{"formula": "Co2CuIn", "sg": "P3m1", "xc": "RPBE", "remark": "doubtful", "degree of spin polarisation around EF [%]": -49.24}
{"formula": "PtCo", "sg": "Pm-3m", "xc": "vdW-DF-cx", "net magnetization [μB/atom]": 1.10, "expt.": "PtCo (tetragonal, P4/mmm): saturation moment per atom 1.18 μB (low temperature)"}
{"formula": "LuCo6Sn6", "sg": "P6/mmm", "xc": "DFT (PBE)", "formation enthalpy [eV atom⁻¹]": -0.14}
{"formula": "TaInO₄", "sg": "P-4m2", "xc": "DFT (PBEsol)", "formation enthalpy [eV atom⁻¹]": -2.33}